monoclinic HfO2 (P21/c), Al on Hf's site next to Ti on Hf's site, charge 0, spin 1/2, about C1 symmetry, nucleus: Hf with 7 O at 2.02 to 2.26 Å, 2.26 Å from the atom with the most spin; r2SCAN on HSE06 geometries (remark: a lower, rearranged state exists; the isotropic part lacks core polarization); isotropic component of the ¹⁷⁷Hf hyperfine tensor: -16.8 MHz; dipolar ¹⁷⁷Hf hyperfine coupling constant T (A∥ = a_iso + 2T): -0.81 MHz